With r²SCAN+rVV10, we obtain for Li incorporated on the Sn sublattice in tetragonal Pb$_{3}$SnSe$_{2}$Te$_{2}$ (P4mm, No. 99) (1 out of 4) a substitution energy of -1.06 eV. With N12, we obtain for monoclinic Co$_{3}$PtNi$_{2}$(110) (C2/m, No. 12) (thickness t = 9.7 Å) a density of states within about 0.2 eV of the Fermi level of 1.445 states/eV per atom, a spin polarisation near the Fermi level of -76.46 % and a largest spin moment on one atom of 1.846 μB. Calculations on tetragonal TiRh$_{2}$Al$_{3}$(110) (P4/mmm, No. 123) (thickness t = 8.3 Å) with PET-OMAD-S (machine-learned potential) yield a surface energy of 1.88 J/m2. With rev-vdW-DF2, we obtain for SrCu2Se2 (P-3m1) a calculated smallest direct gap of 0.293 eV. With PET-OMAD-S (machine-learned potential), we obtain for KLi₂AsBr₆ (R3̄) (remark: without LO-TO splitting) a highest zone-center phonon of 291 cm-1. Calculations on a (101)-oriented film of CaCu$_{4}$Zn$_{4}$ (roughly 11 angstroms thick, using the ordered phase's crystallographic axes, outermost copper atoms replaced by lithium) with DFT-PBEsol yield a work function of 3.32 eV. Calculations on orthorhombic Sr$_{2}$Ag$_{4}$SnGe$_{3}$ (C222, No. 21) with r²SCAN+rVV10+SOC yield a density of states within about 0.4 eV of the Fermi level of 0.395 states/eV per atom. With DFT (LDA), we obtain for Tl5Te3 (I4/mcm) a density of states within about 0.4 eV of the Fermi level of 0.445 states/eV per atom. Calculations on Zr incorporated on the vanadium sublattice (next to 4 Al, 1 Mn and 9 V) in tetragonal V$_{4}$MnAl (P4/mmm, No. 123) (1 out of 16) with DFT (r2SCAN) yield a lattice constant a of 2.962 Å, a lattice constant c of 9.192 Å, a mean distance from the doped site to its 14 nearest neighbours of 2.869 Å and a change in volume per atom of 3.193 %. With DFT (r2SCAN), we obtain for a lead substitutional on niobium (Pb_Nb) (next to 3 C and 3 N) in Nb₂MoCN₂ (P3m1, trigonal) (site fraction 1/8) a density of states within about 0.4 eV of the Fermi level of 0.172 states/eV per atom. With WC, we obtain for a neutral K monovacancy in monoclinic K$_{2}$Li$_{3}$I$_{5}$ (C2/m, No. 12) (30-atom supercell, referenced to the pure elements) (remark: doubtful: it includes the strain energy of another functional's geometry) a formation energy of 4.00 eV. Calculations on the (11-20) surface of NiCo2Ge2 (P-6m2) (3.9 Å film) with PBEsol+DMFT (remark: not the ground state) yield a largest lasting moment of a d shell in the paramagnet of 0.723 μB, a largest instantaneous moment of a d shell of 1.546 μB and a mass enhancement of the quasiparticles of 2.149. Calculations on ScBiSb2S3Te3 (Pm) with HSE06+D3 yield a mean distance from Bi to its 6 nearest neighbours of 3.010 Å and a mean distance from Sc to its 6 nearest neighbours of 2.756 Å. Calculations on the (100) surface of Ga5PSb4 (Imm2) (4.2 Å film) with hybrid DFT (HSE06) (remark: doubtful: it includes the strain energy of another functional's geometry) yield a surface energy of 0.43 J/m2. Calculations on orthorhombic SrCaInN(001) (Cmcm, No. 63) (thickness t = 4.9 Å) with DFT-PBEsol yield a work function of 2.61 eV. Calculations on tetragonal GdPdSb$_{2}$ (P4/nmm, No. 129) with optPBE-vdW yield a calculated band gap of 0.00 eV. Calculations on a neutral Ta-on-Ni antisite in Ti2TaNi2Al5 (P4/mbm) (40-atom cell) with DFT (r2SCAN) yield a mean outward shift of the defect site's first shell of neighbours of 0.077 Å and a largest shift of a host atom of 0.210 Å. Calculations on CsCl-type ScPt(110) (thickness t = 9.2 Å) with rev-vdW-DF2 yield a density of states within about 0.2 eV of the Fermi level of 0.471 states/eV per atom. Calculations on orthorhombic Mg$_{2}$Zn$_{3}$S$_{5}$(100) (Imm2, No. 44) (thickness t = 5.8 Å) with DFT (r2SCAN) yield an electron affinity of 2.99 eV. Calculations on rhombohedral Ba$_{2}$PI (R$\bar{3}$m, No. 166) with hybrid DFT (HSE06) (remark: doubtful) yield a hole mass (harmonic mean over directions) of 1.514 m_e. With DFT (r2SCAN), we obtain for a neutral Sc monovacancy (6-fold site) in rhombohedral CaMgSc$_{4}$O$_{8}$ (R3m, No. 160) (calculated in a cell of 28 atoms) a net spin moment of the cell of 3 μB and a largest spin moment on one atom of 0.751 μB. Calculations on Lu incorporated on the Mg sublattice in ilmenite-type magnesium titanate (1 out of 8) with r²SCAN+rVV10 yield a substitution energy of -0.82 eV. Calculations on monoclinic In$_{3}$Ga$_{2}$P$_{5}$ (Cm, No. 8) with hybrid DFT (HSE06) yield a calculated widest gap near the Fermi level of 1.749 eV and a calculated gap between filled and empty levels of 1.749 eV. Calculations on a neutral Se monovacancy (site 1 of 9) in triclinic Ta$_{2}$Sn$_{3}$SSe$_{9}$ (P1, No. 1) (30-atom supercell, referenced to the pure elements) with HSE06+D3(BJ) (remark: doubtful: it includes the strain energy of another functional's geometry) yield a formation energy of 2.44 eV.